First-principles data

At the r2SCAN meta-GGA level, hexagonal Ca₂AuZn₂As₃ (#194) shows a ⟨q_Bader⟩(Ca) of 1.46 e, a ⟨q_Bader⟩(Au) of -0.77 e, a ⟨q_Bader⟩(Zn) of 0.56 e and a ⟨q_Bader⟩(As) of -1.09 e. At the r2SCAN meta-GGA level, SrMg3Zn2 (P6/mmm) shows a width of the hyperbolic region of 0.00 eV and an average imaginary part of the interband relative permittivity (800–2500 nm) of 43.